Calculated properties

rev-vdW-DF2 run on 15R-ZnS in R3m (remark: doubtful: it includes the strain energy of another functional's geometry) finished: ΔE relative to P63mc (form 1) = 0.21 meV atom⁻¹
MACE-MPA-0 (machine-learned potential) run on tetragonal Cu3Ni3Sb2 in P-4m2 finished: enthalpy of formation = -0.02 eV atom⁻¹
PW91 run on B2 RuSc in Pm-3m, +3% uniaxial strain along [110] finished: lowest optical phonon frequency at Γ (imaginary shown as negative) = 204.4 cm^-1
optB88-vdW run on Ge2BiSb3Te8 in R3m, -1.5% biaxial strain in the (0001) plane finished: cell volume per atom = 33.1 Å³ per atom